Computed values

formula, symmetry, theory, remark, mixing enthalpy with respect to C2/m Cs2SrSn2Se4 and C2/m Cs2SrGe2Se4 [meV/atom]
Cs2SrSnGeSe4, Cm, revTPSS, doubtful: it includes the strain energy of another functional's geometry, -4.245